{"formula": "Mg3Au4In4", "sg": "Immm", "xc": "r²SCAN", "DOS(EF) [per eV per atom]": 0.34}
{"formula": "Sr3Ca7Au4", "sg": "#12", "xc": "r²SCAN", "DOS(EF) [per eV per atom]": 0.80}
{"formula": "Y4CoPd3", "sg": "#123", "xc": "r²SCAN", "DOS(EF) [per eV per atom]": 0.56}
{"formula": "Y14ScMg", "sg": "#38", "xc": "r²SCAN", "DOS(EF) [per eV per atom]": 0.84}
{"formula": "Li3Cu4Ga2", "sg": "P-3m1", "xc": "r²SCAN", "DOS(EF) [per eV per atom]": 0.28}
{"formula": "CaHfAu2", "sg": "P4/mmm", "xc": "r²SCAN", "DOS(EF) [per eV per atom]": 0.58}
{"formula": "La3Au3Zn8", "sg": "#71", "xc": "r²SCAN", "DOS(EF) [per eV per atom]": 0.51}
{"formula": "ZrBi2", "sg": "Pnnm", "xc": "r²SCAN+rVV10", "DOS(EF) [per eV per atom]": 0.21}
{"formula": "Cr3AlB4", "sg": "#47", "xc": "r²SCAN", "DOS(EF) [per eV per atom]": 0.20}
{"formula": "Ag3PtCl8", "sg": "#21", "xc": "r²SCAN+rVV10", "DOS(EF) [per eV per atom]": 0.46}
{"formula": "Pt2VGa", "sg": "#123", "xc": "r²SCAN", "DOS(EF) [per eV per atom]": 0.34}
{"formula": "K4IO6", "sg": "#167", "xc": "r²SCAN", "DOS(EF) [per eV per atom]": 0.52}
{"formula": "ScTiAu4Ga2", "sg": "#123", "xc": "r²SCAN", "DOS(EF) [per eV per atom]": 0.31}
{"formula": "ScNiCu", "sg": "Cmcm", "xc": "r²SCAN", "DOS(EF) [per eV per atom]": 0.67}
{"formula": "NbRhIrGa", "sg": "I-4m2", "xc": "r²SCAN", "DOS(EF) [per eV per atom]": 0.27}
{"formula": "Fe3Si", "sg": "#221", "xc": "r²SCAN", "DOS(EF) [per eV per atom]": 0.48}